Calculated properties

| compound | case | theory | ⁶⁹Ga quadrupole coupling constant [MHz] | spin-up minus spin-down electron count in the atom's Voronoi cell [electrons] |
|---|---|---|---|---|
| GaN | Co interstitial (Co_i), charge +1, spin 1, about C3v symmetry, nucleus: Ga with 4 N at 1.94 to 1.96 Å, 3.81 Å from the atom with the most spin, mean of 3 alike | PBEsol on HSE06 geometries | -2.86 | 0.002 |